Computed values

Formula	Space group	System	Theory	Remark	Result
P42/nmc-phase Hf0.5Zr0.5O2 (tetragonal)	-	clamped to the polar phase's (111) plane at -2% biaxial strain, in its own lowest orientation, one quasi-random Hf16Zr16O64 cell	DFT-LDA	the same calculation in r2SCAN+rVV10 missed its lab check; the tetragonal cell is distorted, and is tetragonal only on average	energy relative to the polar Pca21 film 20.4 meV per formula unit
TaTiN2	I4_1/amd, tetragonal	Mo interstitial defect (Mo_i), an ordered alloy	r2SCAN meta-GGA	not checked against measurements	solution energy (against bulk Mo) 8.22 eV
amorphous Al2O3 between W(110) electrodes with 6.2 more O per nm²	-	O atom (bonded to 3 Al at 1.85 to 2.10 Å and 1 W at 2.11 Å; 2.1 Å into the amorphous Al2O3 from the electrode's outer plane) in a stack	r2SCAN ΔSCF	atoms' shifts narrowly missed their lab check; one small model of the interface; the stack has a lower, rebuilt form; the oxide's binding energies are probably too high	core-level O 1s binding energy (from the Fermi level, calibrated to one measured line) 531.10 eV
reaction CuCl* → Cu* + Cl* on Al-terminated θ-CuAl2(001) precovered with 4.1 CH3 per nm²	-	1.46 nm² cell	harmonic transition-state theory on RPBE//rev-vdW-DF2	the surface itself rearranges; no saddle, as the path falls straight to the products	log10 of the reaction probability per collision from the gas (300 °C, if the layer doesn't block it) 0.0
m-hafnia	-	C interstitial defect (C_i), net spin 1 μB at charge -1 and 0 μB at charge -2, in a metastable form at charge -1	DD-r2SCAN	one charge is never the lowest (negative U); the host also self-traps holes; from an extrapolated curve; such barriers missed their lab check, and real ones can be far lower	classical capture barrier from the configuration-coordinate curves (hole capture at charge -2) 1.98 eV
Co atom dissolved interstitially in amorphous Si2N2O	-	charge -1, mean over cells' lowest sites	r2SCAN meta-GGA	a learned potential made the glass; the guest binds to a flaw of the glass in some cells	Bader charge of Co 0.00 e; net spin moment 1.3 μB
an extra Zn atom in amorphous SiO2	-	charge +2, mean over cells' lowest sites	r2SCAN meta-GGA	this method missed its lab check; a learned potential made the glass	distance from Zn to its nearest atom 1.96 Å
Pt	Fm-3m	-	r2SCAN on rescaled PBEsol geometries	not checked against measurements	bulk ballistic conductance per area at 300 K (along [110]) 2.03 ×10¹⁵ S/m²
O vacancy with added NH near the a-HfO2/a-In2O3 interface	-	6.5 Å into the amorphous In2O3 from interface 1	HISS	one site in one model; the passivant doesn't stay bonded at the defect; not checked against measurements	binding energy (positive if bound) relative to a free NH radical (charge +1 before and after) 3.75 eV
first transition state in the aqueous cleavage of the B-O bond of B(OH)F-OSi(OH)3 (a cluster model of borosilicate glass) by acid hydrolysis with H3O⁺	-	3 further explicit waters, etchant at 1 mol/L, associative path; at this point: B-O forms	ωB97M-V/SMD//B3LYP-D4	-	B-O Wiberg bond order (bond to the leaving group) 0.94; intrinsic atomic orbital charge on the central B 1.02 e; intrinsic atomic orbital charge on the leaving O -0.87 e; B-O Wiberg bond order (forming bond) 0.27
amorphous InGaZnO4 of low density (5.53 g/cm³)	-	O atom (neighbours Ga at 1.98 Å (which has 5 O), Zn at 2.03 Å (4 O), Zn at 2.07 Å (4 O), In at 2.17 Å (6 O); 2.48 Å from the defect) at interstitial H (charge 0; as H on metal; nearest metals Zn at 1.7 Å, Zn at 1.7 Å, Ga at 3.0 Å, Zn at 3.3 Å and In at 3.4 Å)	HSE06 on r2SCAN geometries	a learned potential made the glass; the structure isn't a minimum in HSE06; this form is never the stable one in HSE06	isotropic ¹⁷O hyperfine coupling -35.6 MHz; principal ¹⁷O hyperfine value (smallest in size) -16.8 MHz; principal ¹⁷O hyperfine value (middle in size) -17.1 MHz; principal ¹⁷O hyperfine value (largest in size) -72.9 MHz
(101)-oriented alpha-cristobalite SiO2 with 4.9 Q3 Si-OH surface sites per nm²	-	band of the bend of CH bonded to two C and Hf (mixed with the C-C stretch of CH bonded to two C and Hf; the 3rd highest in wavenumber of 6 such; 2 modes per cell) at the reacting site after the step O-Hf(C5H5)(NMe2)2* → O-HfH(C5H5)(NMe2)* + MeN=CH2 (earlier: HfCp(NMe2)3 binds at O-H and loses NMe2 as HNMe2), 1.6 nm² cell	r2SCAN+rVV10	such values missed their lab check in r2SCAN+rVV10; the product may have lower forms	harmonic wavenumber of the band's lowest mode 1076 cm-1; harmonic wavenumber of the band's highest mode 1086 cm-1
β-Si3N4(0001) (6.0 NH2/nm², 6.0 NH/nm²)	-	Cl atom (in Cl2H2HfN; bonded to Hf; accepting an H bond from N; one of 2 alike) of the adsorbed product of the step N-HfCl3* + NH3 → N-HfCl2(NH2)* + HCl (earlier: HfCl4 binds at N-H and loses Cl as HCl), coverage 0.67 per nm²	PBEsol ΔSCF on r2SCAN+rVV10 geometries	not checked against measurements; the product may have lower forms	core-level Cl 2p3/2 binding-energy shift (relative to Cl bonded to Hf in gaseous HfCl4) -4.50 eV
amorphous Ga-Zn mixed oxide with a molar Ga-to-Zn ratio of 1:1	-	O atom (neighbours Ga at 1.85 Å (which has 3 O), Ga at 1.90 Å (4 O), Zn at 1.96 Å (4 O); 3.06 Å from the defect) at an O vacancy (charge +1; the missing O was bonded to 1 Ga and 3 Zn; nearest metals Ga at 1.8 Å, Zn at 2.1 Å, Zn at 2.7 Å, Ga at 2.8 Å and Zn at 3.1 Å)	LAK on r2SCAN geometries	not checked against measurements; a learned potential made the glass; this form is never the stable one in HSE06	isotropic ¹⁷O hyperfine coupling -46.2 MHz; principal ¹⁷O hyperfine value (smallest in size) -34.6 MHz; principal ¹⁷O hyperfine value (middle in size) -34.9 MHz; principal ¹⁷O hyperfine value (largest in size) -69.1 MHz
dissociative attachment of a free electron to C6F14 (gas phase, products CF3CFCF2CF2CF2CF3⁻ and F)	-	parent molecule: perfluorohexane	B2GP-PLYP-D3(BJ)//ωB97X-D3(BJ)	not checked against measurements	thermochemical threshold energy at 0 K 2.05 eV
(100) surface of HfF4	-	reaction HfBr2* + 2 F* → Hf vacancy + HfF2Br2(g) at a top Hf atom (originally bonded to 6 F), 1.52 nm² cell	HSE06-D3(BJ)//r2SCAN+rVV10	not checked against measurements; a state may be metastable	desorption energy of the etch product 3.06 eV
reaction Si(CH3)2(NH2)(NHSiH3) + HF → SiF(CH3)2(NH2) + SiH3(NH2) in aqueous solution	-	undissociated molecules at 1 mol/L in pure water, no explicit solvent	ωB97M-V/C-PCM//B3LYP-D4	checked against only a few measurements	Gibbs energy of reaction at 25 °C -88.5 kJ/mol
amorphous In-Ga-Zn oxide (In:Ga:Zn = 2:1:1)	-	14 non-hydroxyl O atoms (those within 4 Å of the defect) at interstitial H (charge -1; as a hydroxyl; nearest metals In at 2.5 Å, In at 2.7 Å, Zn at 2.8 Å, Zn at 2.8 Å and In at 2.9 Å)	r2SCAN meta-GGA	not checked against measurements; a learned potential made the glass; the structure isn't a minimum in HSE06; metals trap two of the electrons, and in HSE06 such forms are almost never as stable as charge +1; includes a lasting rearrangement of the glass; without the cell's charged background, about 0.2 eV higher per unit of positive charge	mean initial-state O 1s binding-energy shift (relative to the same atoms without the defect) 0.19 eV
aqueous [Fe(C2H8N2)(H2O)4]²⁺	-	octahedral, quintet, ligand bound by 2 amine N; ligand, in any protonation state: ethylenediamine	ωB97M-V/SMD//B3LYP-D4 with no outer waters	-	lowest Wiberg bond order from Fe to the ligand's amine N 0.20; highest Wiberg bond order from Fe to the ligand's amine N 0.21; lowest Wiberg bond order from Fe to water 0.14; highest Wiberg bond order from Fe to water 0.16
Cu2O(100) with 5.6 bridging OH per nm² (a model of copper's native oxide)	-	reaction O-H* + MoF6 → O-MoF5* + HF, 1.43 nm² cell	r2SCAN+rVV10	a structure isn't fully relaxed	length of the new Mo-O bond in the product 1.86 Å
gaseous tris(dimethylamido)indium (In(NMe2)3)	-	In atom (bonded to 3 N), isolated molecule	r2SCAN+rVV10	-	bond length In-N 2.04 Å
amorphous In-Zn mixed oxide with a molar In-to-Zn ratio of 5:1	-	In atom (neighbours O at 2.01, 2.10, 2.18, 2.22 and 2.22 Å; nearest metal Zn at 2.99 Å; 5.12 Å from the defect) at an O vacancy (charge +1; the missing O was bonded to 3 In; nearest metals In at 2.3 Å, In at 2.4 Å, In at 2.8 Å, In at 3.0 Å and In at 3.2 Å)	HSE06 on r2SCAN geometries	a learned potential made the glass; it may ionize in a larger cell; this form is never the stable one in HSE06	net s spin on the atom (in its PAW sphere) 0.004 electrons; net p spin on the atom (in its PAW sphere) 0.001 electrons; net d spin on the atom (in its PAW sphere) 0.000 electrons
gaseous InMe(NMe2)2	-	name: bis(dimethylamido)(methyl)indium	binary-encounter-Bethe (BEB) theory on Hartree-Fock orbitals with an ωB97M-V threshold	not checked against measurements	peak total electron-impact ionization cross section 22.8 Å²; electron energy at the peak of the ionization cross section 76 eV
clean (100) surface of TiN	-	surface Ti atom (bonded to 5 N, and to F of the adsorbate; 0.2 Å above the adsorbate-free surface's top heavy atom) beside the adsorbed product of the step MoF6 → MoF5* + F*, coverage 0.86 per nm²	r2SCAN+rVV10	the program warned about the relaxation's electronic state; may be in another magnetic state; the product may have lower forms	shortest bond length Ti-N 2.11 Å; longest bond length Ti-N 2.31 Å; bond length Ti-F (to the adsorbate) 1.78 Å
wurtzite-structure (B4) CoO(0001) with 5.7 bridging OH per nm², standing in for the native oxide of cobalt	-	reaction [C2H3O2]* + Hf(NMe2)4 → NMe2* + [C2H3O2]Hf(NMe2)3* (Hf(NMe2)4 = tetrakis(dimethylamido)hafnium) at a full inhibitor layer of acetic acid (bound by AcOH + OH* → C2H3O2* + H2O; 5.7 per nm²), less one molecule per cell,, 1.40 nm² cell	r2SCAN+rVV10	other bonds change too	reacting Hf-O distance at the transition state 2.19 Å; reacting N-Co distance at the transition state 1.95 Å; reacting Hf-N distance at the transition state 3.18 Å
reaction Ir(MeCp)(chd)* → Ir(cyclo[CH2CHCHCHCHCH])(MeCp)* + H* on Ir(111) precovered with 1.2 (MeCp) per nm²	-	1.61 nm² cell, chd: 1,3-cyclohexadiene	rev-vdW-DF2	this method missed its lab check on clean surfaces' barriers	activation barrier from the adsorbed reactant 0.51 eV
hcp Ru (10-12)[1-210] symmetric tilt grain boundary containing Cu	-	one solute atom per 0.69 nm²	DFT (PBEsol)	only its sign in r2SCAN was checked against measurements	Rice-Wang change in the work of separation per solute atom (negative if embrittling) (solute left where the cleavage finds it) -0.24 eV
amorphous Si2N2O (1.7 NH2/nm², 3.4 OH/nm², 3.4 NH/nm²)	-	reaction N-H* + GeCl4 → N-GeCl3* + HCl, 1.18 nm² cell, gas at 10 Pa	transition-state theory on r2SCAN+rVV10	this method missed its lab check on sticking probabilities; includes a surface proton's move; its edge-sharing tetrahedra may be unusually reactive; one patch of a glass that a learned potential made; the slab has a lower form	log10 of the net rate per site in s⁻¹, ignoring competing reactions (150 °C) -1.2; log10 of the net rate per site in s⁻¹, ignoring competing reactions (250 °C) -1.2; log10 of the net rate per site in s⁻¹, ignoring competing reactions (350 °C) -1.1; log10 of the net rate per site in s⁻¹, ignoring competing reactions (450 °C) -1.1
wet-etch step in which HF in water breaks the Si-Ge bond of the SiGe cluster model SiF3-GeH3	-	3 further explicit waters, etchant at 1 mol/L, associative path	ωB97M-V/C-PCM//B3LYP-D4	this method missed its lab check	Gibbs energy of the reactant complex relative to the separated reactants (25 °C) 31.9 kJ/mol; Gibbs energy of the first transition state relative to the separated reactants (Si-F forms and 2 H transfers, 25 °C) 46.5 kJ/mol; Gibbs energy of the first intermediate relative to the separated reactants (adduct, 25 °C) 20.9 kJ/mol; Gibbs energy of the second transition state relative to the separated reactants (Si-Ge breaks, 25 °C) 95.6 kJ/mol; Gibbs energy of the second intermediate relative to the separated reactants (with the bond broken and a new group on the center, 25 °C) 74.1 kJ/mol; Gibbs energy of the third transition state relative to the separated reactants (Si-O forms and 2 H transfers, 25 °C) 84.4 kJ/mol
the transition state of the gas-phase protolysis SiBr4 + HCOOH → SiBr3OCHO + HBr	-	singlet path	ωB97X-D3(BJ)	-	magnitude of the imaginary frequency 159 cm-1; total Hirshfeld charge on the first reactant's atoms -0.21 e
MoO2Cl2* → MoOCl2* + O* on Mo(110) already carrying 8.0 × 10¹⁴ Cl adatoms/cm²	-	1.12 nm² cell	rev-vdW-DF2	this method missed its lab check on clean surfaces' barriers; the layer rearranges into a higher form than its reference, and a lower one may exist; the saddle has no imaginary mode on a rigid slab	activation barrier from the adsorbed reactant 0.78 eV
ordered Sc0.125Al0.875N	Cm, monoclinic	Ge substitutional on Al (Ge_Al), an ordered alloy, on the 2a site with 4 N neighbours at a mean 1.91 Å	r2SCAN with HSE06 band edges	a charge may not be stable; the host's gap may be too narrow; this method missed its lab check	transition level above valence band (-1/-2) 5.34 eV; transition level below conduction band (-1/-2) 0.00 eV